Calculated properties

## distorted, bare (100) slab of cubic TaN, Cl atom (bonded to Ta of the surface; one of 2 alike) of reacted GeCl4 (split into Cl2Ge (on Ta) and 2 × Cl (on Ta)), coverage 0.65 per nm²
r2SCAN+rVV10 results
remark: the thin slab distorts; the surface is metastable, as it has a lower form; other products may be lower
adsorbate–surface Cl–Ta bond length: 2.39 Å
perpendicular height above the outermost heavy atom of the adsorbate-free substrate: 1.8 Å